Calculations on D019 trititanium aluminide with r²SCAN yield a net magnetization of 0.00 μ_B/atom.
With r2SCAN+U, we obtain for tetragonal NdMnO4 in I41/amd (remark: 4f moments left out) a net magnetization of 0.00 μ_B/atom.